Ru(cyclo[CH2CHCHCHCHCH])(cymene) adsorbed on Ru(10-15) (cymene: p-cymene) was studied in RPBE//rev-vdW-DF2 (remark: the same calculation in rev-vdW-DF2 missed its lab check), where its formation energy (against Ru(s), CH4(g) and H2(g)) equals 16.26 eV.